crystal, space group, system, method, remark, result
"AlN (wurtzite), Dy content 33.3% of cation sites", -, "stress-free, one quasi-random Al32Dy16N48 cell", HSE, -, open-circuit longitudinal sound velocity along the c axis 6.82 km s⁻¹
reaction BH2Br(g) + e⁻ → BH2(g) + Br⁻(g), -, -, CCSD(T)//ωB97X-D3(BJ), not checked against measurements, 0 K thermochemical limit for the reaction 1.26 eV
CHF3 on fluorinated alpha-Al2O3(0001) with 15.3 bridge-bonded F per nm², -, "coverage 0.73 per nm², intact", ωB97M-V//r²SCAN+rVV10, not checked against measurements, adsorption energy (negative if bound) -0.21 eV
beta-Ga2O3, C2/m, "F on O's site next to a vacancy of Ga, charge +1, spin 3/2, on the Ga site with 4 O at a mean 1.84 Å and the O site with 3 Ga at a mean 1.91 Å, about Cs symmetry, nucleus: Ga with 6 O at 1.93 to 2.07 Å, 1.99 Å from the atom with the most spin, mean of 2 alike", PBEsol on HSE06 geometries, the ground state is unsure, CQ(⁶⁹Ga) 10.4 MHz; Voronoi spin population of the atom -0.006 electrons
an isolated pair of neutral O and Rh atoms, -, "lowest electronic state found, classical scattering by the repulsive part of the potential, by centre-of-mass energy", scalar-relativistic PBE0, not checked against measurements, σm at 100 eV 2.51 Å²; σm at 300 eV 1.56 Å²; σm at 1000 eV 0.816 Å²; σm at 3000 eV 0.373 Å²
"bare RuAl(110) following bromine adsorption, 8.0 × 10¹⁴ cm⁻² Br added", -, "removal of one surface atom as AlBr3(g), 1.00 nm² cell", rev-vdW-DF2//r²SCAN+rVV10, not checked against measurements; an upper bound; r2SCAN+rVV10's magnetism here may be an artefact, "energy of removal at the most favourable site found, using surface ligands where any are needed 4.08 eV"
clean Si(001)-2x1, -, "reaction PH3(g) → PH2* + H* (dissociative adsorption; PH2 goes to the Si atom and H to the Ga atom) at the two atoms of one dimer (bare Si and bare Ga), 2.36 nm² cell", RPBE//r²SCAN+rVV10, not checked against measurements; the adsorbed state is at another site, E_ads before reaction (negative = bound) -0.64 eV
elementary step *O2 → 2 *O on Ir(111) in the presence of 1.2 adsorbed EtCp per nm², -, 1.61 nm² cell, RPBE//rev-vdW-DF2, not checked against measurements, reaction energy at infinite separation of the adsorbed species -2.00 eV